Q: What does a mean-field microkinetic model on optB88-vdW//rev-vdW-DF2 (worse than guessing on published processes) give for thermal ALD of Ru on Ru(0001) from Ru(C6H6)(chd), then O3, then H2 (doses: 10 Pa for 2 s then 100 Pa for 10 s then 100 Pa for 10 s, with 5 s purges, chd: 1,3-cyclohexadiene) (remark: this model missed its lab check; depends on steps whose barriers are unknown; the model has no sink for the precursor's carbon, so any that stays limits growth; self-limited growth)?
A: The net growth per cycle (GPC) of Ru at 200 °C is 2.0 atoms/nm², the net growth per cycle (GPC) of Ru at 300 °C is 1.7 atoms/nm² and the net growth per cycle (GPC) of Ru at 400 °C is 1.6 atoms/nm².